Simulation summary

ilmenite TiSnO3, Cr_Ti, at the allowed chemical potentials that minimize its formation energy | r2SCAN+rVV10 with HSE06 band edges (remark: further charges may be stable) | formation energy with Fermi level at valence band top (charge -1) 0.97 eV
tetragonal CrMnCo2 in No. 139 | r2SCAN + spin-orbit coupling | orbital moments (spins along c, Cr) -0.011 μB | orbital moments (spins along c, Mn) 0.012 μB | orbital moments (spins along a, Cr) -0.004 μB | orbital moments (spins along a, Mn) 0.014 μB
monoclinic CaB12H12 in No. 15, calculated at 300 K | DFT-r2SCAN | frequency below which heat is carried in 100 nm grains (50%) 75 cm-1 | frequency below which heat is carried in 100 nm grains (90%) 176 cm-1
theta-Al2O3, nearest-neighbor V_O–Hf_Al pair | DFT-r2SCAN | binding energy (positive if they attract) (Hf_Al(+1) + v_O(0) → Hf_Al–v_O(+1)) 0.03 eV | binding energy (positive if they attract) (Hf_Al(0) + v_O(0) → Hf_Al–v_O(0)) 1.18 eV | binding energy (positive if they attract) (Hf_Al(-1) + v_O(0) → Hf_Al–v_O(-1)) 1.32 eV
orthorhombic YHfCo2Zn in No. 44 | r2SCAN + spin-orbit coupling | magnetic anisotropy constant 0.62 MJ/m³ | magnetic anisotropy energy 0.16 meV per magnetic atom
triclinic C5H5N2NaO4 in No. 2 | r2SCAN+rVV10 shifted to the HSE06 gap | efficiency of an ideal solar cell 0.5 μm thick by direct absorption 2.2 %
Rb3IrF7 in Cm | DFT-r2SCAN | sizes of spin moments (with spin-orbit coupling, Ir) 0.08 μB | net spin moment (with spin-orbit coupling) 0.16 μB per formula unit
tetragonal LaCeZn2As2O2 in No. 99 | DFT-r2SCAN | energy above hull 0.0 meV/atom | states at Fermi level 0.04 per eV per atom | unenhanced Sommerfeld coefficient 0.72 mJ/(mol K²)
orthorhombic Pd3PtZn4 in No. 47 | DFT-r2SCAN | field gradient Vzz (Pt) -9.35 ×10²¹ V/m² | field gradient's asymmetry (Pt) 0.26
cubic VCr2Fe in No. 216 | DFT-r2SCAN | Curie Weiss temperature -3830 K
AlB2-type TaB2 in No. 191 | DFT-r2SCAN | width of hyperbolic range 0.00 eV
orthorhombic In8GaBi2 in No. 71 | DFT-r2SCAN | energy above hull 74 meV/atom
Dy on InAlAs2(001) | r2SCAN with HSE06 band edges (remark: this method failed a lab check: a barrier's change between two contacts on one III–V crystal; this method failed a lab check: a barrier's change between two nitrides or other such compounds on Si or Ge; 4f levels left out) | electron barrier 0.15 eV | hole barrier 1.21 eV
orthorhombic La3IrAu in No. 62, Ir-193 Moessbauer spectrometry | DFT-r2SCAN | quadrupole splitting (Ir) -2.30 mm/s | field gradient Vzz (Ir) -14.9 ×10²¹ V/m² | field gradient's asymmetry (Ir) 0.09
monoclinic MoRhPt4 in No. 12 | DFT-r2SCAN | field gradient's asymmetry (Mo) 0.17
tetragonal EuZnSbF in No. 129 | r2SCAN+U | Curie Weiss temperature -6.4 K
diamond cubic Si in No. 227, nearest-neighbor B_Si–Al_Si pair | DFT-r2SCAN | binding energy (positive if they attract) (Al_Si(-1) + B_Si(-1) → Al_Si–B_Si(-2)) -0.25 eV
monoclinic NaGeVSe3 in No. 11 | r2SCAN + spin-orbit coupling | magnetic anisotropy constant 0.091 MJ/m³ | magnetic anisotropy energy 0.077 meV per magnetic atom
LiGaSi2O6 clinopyroxene in No. 15, Mg_Ga, at the allowed chemical potentials that minimize its formation energy | r2SCAN with HSE06 band edges (remark: further charges may be stable; The perfect crystal gains by a distortion that a defect or a carrier set off in another calculation, so it is probably unstable at 0 K, and these numbers are for the undistorted form) | formation energy with Fermi level in mid gap -0.15 eV
tetragonal TiWMn2 in No. 123 | DFT-r2SCAN | energy above hull 53 meV/atom
Ag(111) bonded to LaOBr(001) | r2SCAN+rVV10 | spacing 3.06 Å
AuI5 in C2/c, 197Au Mössbauer spectrum | r2SCAN+rVV10 | quadrupole splitting (Au) 1.20 mm/s | field gradient Vzz (Au) 9.80 ×10²¹ V/m² | field gradient's asymmetry (Au) 0.99
monoclinic Lu2WO6 in No. 13, Cl_O, Wyckoff site 4g, x = 0.35, y = 0.03, z = 0.07, growth conditions minimizing the defect's E_form | r2SCAN with HSE06 band edges (remark: further charges may be stable) | formation energy with Fermi level in mid gap 0.93 eV
orthorhombic NaLi2MnO4 in No. 31 | r2SCAN + spin-orbit coupling | orbital moments (spins along a, Mn) -0.021 μB | orbital moments (spins along b, Mn) -0.020 μB